Computed values

With r²SCAN, we obtain for the (100) surface of V4FeGe3 (I4/mcm) (9.4 Å film) (remark: doubtful) a work function φ of 4.53 eV.
Calculations on a (100)-oriented AlAu3Pd4 surface (I4/mmm) (slab thickness = 8.2 Å) with WC yield a work function φ of 4.95 eV.